Q: What does PBEsol give for orthorhombic Cr3 O8 W1 (Cmmm) (-0.8% biaxial strain in the (001) plane)?
A: The longest distance from Cr to its first shell of neighbours is 1.975 Å and the strain normal to the (001) plane is 0.638 %.